Simulation summary

| Formula | Symmetry | Case | Method | Remark | Result |
|---|---|---|---|---|---|
| Al(iPr-amd)I adsorbed on Al/Ni-terminated NiAl(110) | - | iPr-amd: N,N'-diisopropylacetamidinate | rev-vdW-DF2 | a bond is so stretched that an adsorbate may be little more than its pieces; some starts fell apart, so it may be short-lived | longest Al–N bond in the adsorbed species 1.93 angstrom; longest C–N bond in the adsorbed species 1.46 angstrom |
| β-Ga2O3 | C2/m | C on O's site next to N on O's site, charge -1, at a 3-fold site of O, C1 but nearly Cs symmetry | HSE06 at r²SCAN's lattice | - | d(C–N) at the defect 1.550 angstrom |
| N_O in a-InGaZnO$_4$ | - | O site with d(O–Zn) = 1.91 Å and d(O–In) = 2.16, 2.16, 2.29 Å in the defect-free cell | DFT (r2SCAN) | a learned potential made the glass; not checked against measurements, and a related check on crystals missed; the RPA puts such levels lower in energy; one site in one model | (+/-) thermodynamic transition level below the conduction band edge 0.99 eV |
| clean α-Al$_2$O$_3$(0001) slab | - | C atom (bonded to H, N and C; C-N 1.35 Å, C-C 1.40 Å) of intact adsorbed pyrrole, areal coverage of 0.73 per square nanometer | r²SCAN on r²SCAN+rVV10 geometries | - | initial-state Bader charge of C (no core hole) 0.33 e; final-state Bader charge of C, including the core-hole charge -0.74 e; adsorbate Bader electron gain in the core-hole state (overstates charge transfer) 0.12 |
| short-circuited Re(0001)/ZrO$_2$(001)/Re(0001) capacitor with a polar Pca2_1 film | - | 8 cation planes thick, hcp Re strained to fit the film, abrupt single-domain model, polarization counted from cubic fluorite, at the interface that the polarization points away from | r²SCAN+rVV10 | not checked against measurements; the electrode is strained by up to 6.0% | number of contacts per unit area between film O and electrode Re atoms 22.5 per nm²; smallest interatomic separation between film-side O and electrode-side Re 2.07 angstrom; interatomic distance averaged over O(film)···Re(electrode) contacts 2.15 angstrom; number of contacts per unit area between film Zr and electrode Re atoms 30.0 per nm²; smallest interatomic separation between film-side Zr and electrode-side Re 3.00 angstrom; interatomic distance averaged over Zr(film)···Re(electrode) contacts 3.36 angstrom |
| zinc blende Al$_{0.67}$Sc$_{0.33}$N doped with 2.08% Lu on the cation sites | - | zero external stress, random alloy modelled by one Al$_{31}$Sc$_{16}$LuN$_{48}$ SQS | HSE06 on r²SCAN+rVV10 geometries | not checked against measurements | E − E$_{wz}$ 113.7 meV per formula unit |
| the gas-phase dissociative electron attachment e⁻ + PI3 → PI2⁻ + I | - | - | ωB97M-V//ωB97X-D3(BJ) | not checked against measurements | thermochemical threshold at 0 K -0.31 eV |
| Al | Fm-3m | F_i at the 1/2⟨110⟩ 60° dislocation, b = 1/2⟨110⟩, line direction ⟨110⟩, slip plane (111), defect spacing of 8.5 Å along the line | RPBE on PBEsol geometries | the same calculation in r2SCAN missed its lab check | binding energy to the dislocation (positive = attractive) 0.60 eV |
| RP Ca$_3$Hf$_2$O$_7$ | - | (001) film at -2% biaxial strain, space group Cmc21, the ideal Ruddlesden-Popper cell's axes a ≤ b | DFT (PBEsol) | the same calculation in PBEsol on the r2SCAN+rVV10 structure missed its lab check | ε$_∞$ along a 4.23; electronic dielectric constant ε$_∞$ along b 4.23; ε$_∞$ along c 4.18 |
| a-InGaZnO (In:Ga:Zn = 1:2:1) | - | O atom (bonded to 1 In and 3 Zn at 1.88 to 2.15 Å), defect-free quenched configuration #2 | HSE06 on r²SCAN geometries | such values missed their lab check; a learned potential made the glass; the sign means little, as η is near 1 | NQCC C_Q for ¹⁷O -1.77 MHz |
| aqueous cleavage of the Si-O bond of Si(OH)-O at a corner of the cube Si8O12, whose other corners bear H (a cluster model of SiO2) by HF with H3O⁺ | - | extra explicit H2O: 3, etchant: 1 mol/L, preassociated, mechanism: associative | ωB97M-V/SMD//B3LYP-D4 | this method missed its lab check | Gibbs free energy of activation ΔG‡ at 25 °C for the greatest climb from the reactants or any previously reached minimum 85.3 kJ/mol; log10 of the Eyring rate constant per bond (s⁻¹) at 25 °C and 1 M preassociated etchant -2.1 |
| ring ligand detachment from adsorbed Ir(cyclo[CH$_2$CH$_2$CHCHCH$_2$CHCHCH]) to form Ir* and cyclo[CH$_2$CH$_2$CHCHCH$_2$CHCHCH]* on the mixed Al–Ir termination of IrAl(110) | - | - | rev-vdW-DF2 | this method missed its lab check | activation barrier relative to the adsorbed reactant 2.61 eV |